Calculated properties

## FeSbSe (P2₁/c, #14), (010)-oriented surface, 12.1 Å film
r²SCAN results
average nearest-neighbour interatomic distance: 2.369 Å
extent of the slab's atomic coordinates along the surface normal: 10.97 Å
minimum interatomic distance: 2.257 Å

## MgIn₆Sn₂ (P-3m1, #164), (10-10)-oriented surface, 9.0 Å film
PBEsol results
average nearest-neighbour interatomic distance: 3.099 Å
extent of the slab's atomic coordinates along the surface normal: 6.788 Å
minimum interatomic distance: 3.030 Å

## TiMnRhGe (F-43m, #216), (110)-oriented surface, 10.5 Å film
PBEsol results
average nearest-neighbour interatomic distance: 2.511 Å
extent of the slab's atomic coordinates along the surface normal: 8.638 Å
minimum interatomic distance: 2.469 Å

## Hf2CN4 (P-3m1), (10-11) surface, 14.2 Å film
HSE06 results
average nearest-neighbour interatomic distance: 1.709 Å
extent of the slab's atomic coordinates along the surface normal: 12.96 Å
minimum interatomic distance: 1.219 Å

## YInSnBr₆ (P312, #149), (11-20)-oriented surface, 14.8 Å film
PBEsol results
average nearest-neighbour interatomic distance: 2.780 Å
extent of the slab's atomic coordinates along the surface normal: 13.78 Å
minimum interatomic distance: 2.664 Å

## NiAuIn₄ (P4/mmm, #123), (101)-oriented surface, 7.3 Å film
r²SCAN results
average nearest-neighbour interatomic distance: 2.684 Å
extent of the slab's atomic coordinates along the surface normal: 5.614 Å
minimum interatomic distance: 2.628 Å

## NbW2Mo8 (C2/m), (110) surface, 8.3 Å film
r²SCAN results
average nearest-neighbour interatomic distance: 2.578 Å
extent of the slab's atomic coordinates along the surface normal: 7.418 Å
minimum interatomic distance: 2.450 Å

## YbNiAl (P-62m), (10-10) surface, 5.7 Å film
r²SCAN results
average nearest-neighbour interatomic distance: 2.594 Å
extent of the slab's atomic coordinates along the surface normal: 4.862 Å
minimum interatomic distance: 2.474 Å

## Sr2AlGeP (P21/m), (010) surface, 4.2 Å film
HSE06 results
average nearest-neighbour interatomic distance: 2.602 Å
extent of the slab's atomic coordinates along the surface normal: 3.249 Å
minimum interatomic distance: 2.284 Å

## Ta8Au (I4/mmm), (110) surface, 20.4 Å film
r²SCAN results
average nearest-neighbour interatomic distance: 2.823 Å
extent of the slab's atomic coordinates along the surface normal: 18.12 Å
minimum interatomic distance: 2.788 Å

## MgZrIrAl (F-43m), (110) surface, 6.8 Å film
r²SCAN results
average nearest-neighbour interatomic distance: 2.644 Å
extent of the slab's atomic coordinates along the surface normal: 6.492 Å
minimum interatomic distance: 2.570 Å

## Zr₃Pt₂AuAl₃ (P-62m, #189), (10-10)-oriented surface, 17.7 Å film
r²SCAN results
average nearest-neighbour interatomic distance: 2.660 Å
extent of the slab's atomic coordinates along the surface normal: 16.36 Å
minimum interatomic distance: 2.517 Å